DFT results

When KCa$_{3}$SbO$_{6}$ [R-3c, No. 167] is calculated with DFT (r2SCAN), the distance between the nearest antimony and oxygen atoms is 2.01 Å, the distance between the nearest calcium and oxygen atoms is 2.39 Å and the distance between the nearest potassium and oxygen atoms is 2.54 Å. When V$_{3}$Fe$_{4}$ [R-3, No. 148] is calculated with DFT (r2SCAN), the magnetic polarization J is 0.62 T and the DOS spin polarization at E$_{F}$ is 20 %. We ran DFT (r2SCAN) on CaAu$_{2}$Si [Cmcm, No. 63] and found that its cell volume per atom is 21 Å³/atom. We ran DFT (r2SCAN) on CeOSe [P4/nmm, No. 129] and found that its electron DOS effective mass is 16 mₑ, its effective density of states for electrons at room temperature is 1.6e+21 cm^-3, its energy distance from the lowest conduction band to the next is 0.00 eV, its m$_{h}$ is 0.38 mₑ, its hole DOS mass m$_{dh}$ is 0.57 mₑ and its hole effective density of states (Nv) at room temperature is 1.1e+19 cm^-3. We ran r2SCAN+rVV10 on BaScAu$_{2}$Sb$_{2}$ [P-3m1, No. 164] and found that its ε$_{1}$ at 633 nm is 4.6 and its Im(ε) at 633 nm is 19. When Pd$_{5}$BiSb [P4/mmm, No. 123] is calculated with DFT (r2SCAN) (remark: elastically unstable), the volumetric mass density is 11.3 g/cm³. We ran r2SCAN+rVV10 on RbTlTcBr$_{6}$ [C2/c, No. 15] and found that its electron DOS effective mass is 11 mₑ, its effective density of states for electrons at room temperature is 8.7e+20 cm^-3, its gap to the next-higher conduction band in the same spin channel is 0.00 eV, its m$_{h}$ is 11 mₑ, its hole DOS mass m$_{dh}$ is 8.3 mₑ and its hole effective density of states (Nv) at room temperature is 6e+20 cm^-3. We ran DFT (r2SCAN) on YNi$_{2}$B [P6$_{2}$22, No. 180] and found that its (ρλ)_max (worst transport axis) is 46.4 ×10⁻¹⁶ Ω m².